Computed values

Formula & Case & Theory & Remark & Result \\
\hline
Ru(0001), with a full layer of H in fcc hollows & surface Ru atom (bonded to 2 H and 9 Ru; level with the adsorbate-free surface's top heavy atom; one of 3 alike) beside reacted SiMe3(NEt2) (turned into C7H20NSi (with H from the slab, with no bond to the surface)), coverage 0.99 per nm² & RPBE ΔSCF on r²SCAN+rVV10 geometries & its lab check passed, but had no case like this; other products may be lower & Ru 3d5/2 core-level binding energy relative to EF (calibrated against one experimental peak) 279.73 eV; Ru 3d5/2 chemical shift referenced to the substrate's own Ru 3d5/2 line -0.26 eV \\
clean RuAl(110) & surface Ru atom (bonded to 6 Al and 4 Ru, and to N of the adsorbate; 0.1 Å above the adsorbate-free surface's top heavy atom) beside intact adsorbed NH3, adsorbate coverage of 1.00 per nm² & PBEsol ΔSCF on r²SCAN+rVV10 geometries & its lab check passed, but had no case like this; its calibration, in a metal, may not carry over & Ru 3d5/2 core-level binding energy relative to EF (calibrated against one experimental peak) 278.90 eV \\